HSE06 predicts that hexagonal Sc₃InN₂ (scandium indium nitride) in P6₃/mmc, #194 (temperature: 900) has a four-phonon scattering fraction for heat-carrying phonons at 900 K (BTE, HSE06) of 11.8 % and a Λ at κ_cum/κ_L = 0.5 (HSE06 phonon BTE, 900 K) of 7.3 nm.